DFT results

Compound; Case; Method; Remark; ΔE_B(In 1s, initial state) with respect to the pristine-film In average [eV]; In 1s binding energy shift in the initial-state approximation, relative to the same atom without the defect [eV]
non-crystalline InGaZnO4; "In atom (bonded to 7 O; to 6 O without the defect; 2.65 Å from the defect) at interstitial H (charge -1; as a hydroxyl; nearest metals Zn at 2.5 Å, Zn at 2.6 Å, In at 2.6 Å, In at 2.8 Å and Ga at 2.9 Å)"; r²SCAN; "not checked against measurements; a learned potential made the glass; metals trap two of the electrons, and in HSE06 such forms are almost never as stable as charge +1; includes a lasting rearrangement of the glass; without the cell's charged background, about 0.2 eV higher per unit of positive charge; with the core hole its sign may differ"; -0.18; -0.21